DD-PBE0 on HSE06 geometries predicts that C on B's site next to O on N's site in BN in F-43m (charge +1, spin 1/2, about C3v symmetry, nucleus: O with 3 B at 1.53 Å, part of the defect, 2.16 Å from the atom with the most spin) has a ¹⁷O isotropic hyperfine coupling constant of -109 MHz, a ¹⁷O anisotropic HFCC A_aniso (A∥ = A_iso + 2A_aniso) of -13.4 MHz, a quadrupolar coupling constant χ of oxygen-17 of 7.58 MHz and a Voronoi atomic spin population ρ of 0.082 electrons.
PBEsol on r2SCAN+rVV10 geometries predicts that a free-standing (101) film of 6 cation layers cut from tetragonal (P42/nmc) ZrO2 (indexed on a 3.6 × 3.6 × 5.2 Å cell, bare, doped with 1 Mg for Zr and 1 O vacancy per 45 Å² cell, dopants in the second cation layer) (remark: not checked against measurements) has a Mg substitution energy, rocksalt MgO consumed and monoclinic ZrO₂ produced of 0.142 eV per Mg and a change in E_vac(dopant side) − E_vac(far side) due to doping of -0.89 eV.